{"compound": "tetragonal ScHfN2", "space_group": "P4/mmm, no. 123", "system": "3 + 3 superlattice", "method": "PBE", "Debye temperature from elastic constants [K]": 631.8}
{"compound": "tetragonal PbHgCs2F6", "space_group": "P4/mmm, no. 123", "system": "1 + 1 superlattice", "method": "PBE", "Debye temperature from elastic constants [K]": 197.5}